We ran r2SCAN, from the Fermi surface on Nb2WRe (space group Fm-3m) and found that its mean plasma frequency is 7.22 eV.
We ran r2SCAN, from the Fermi surface on Ba2BiHfO6 (space group Fm-3m) and found that its mean plasma frequency is 2.69 eV.
We ran r2SCAN, from the Fermi surface on LiCaN4 (space group P4/mmm) and found that its mean plasma frequency is 3.88 eV.
When Mn2FeAg2 (space group P4/nmm) is calculated with r2SCAN, from the Fermi surface, the mean plasma frequency is 3.73 eV.
When Ti3NiN (space group Cmcm) is calculated with r2SCAN, from the Fermi surface, the mean plasma frequency is 3.08 eV.
We ran r2SCAN+rVV10, from the Fermi surface on BiGe2O6 (space group P-31m) and found that its mean plasma frequency is 2.94 eV.
We ran r2SCAN+rVV10, from the Fermi surface on TiTeS (space group P3m1) and found that its mean plasma frequency is 1.69 eV.
We ran r2SCAN, from the Fermi surface on SiBC2 (space group P-4m2) and found that its mean plasma frequency is 6.50 eV.
We ran r2SCAN, from the Fermi surface on Cu5Te4 (space group P-3m1) and found that its mean plasma frequency is 2.81 eV.
We ran r2SCAN, from the Fermi surface on Sn5SbAs4 (space group R-3m) and found that its mean plasma frequency is 7.19 eV.
We ran r2SCAN, from the Fermi surface on LiY2Au6 (space group I4/mmm) and found that its mean plasma frequency is 4.62 eV.
We ran r2SCAN, from the Fermi surface on Cu4BeZn3 (space group P4/mmm) and found that its mean plasma frequency is 8.51 eV.
When BiAs (space group Fm-3m) is calculated with r2SCAN+rVV10, from the Fermi surface, the mean plasma frequency is 1.04 eV.
We ran r2SCAN, from the Fermi surface on Pa3Ru2RhSn3 (space group P-62m) and found that its mean plasma frequency is 1.88 eV.
We ran r2SCAN, from the Fermi surface on TiNbC2 (space group I41/amd) and found that its mean plasma frequency is 5.50 eV.
When Zn4Si (space group P-3m1) is calculated with r2SCAN, from the Fermi surface, the mean plasma frequency is 7.72 eV.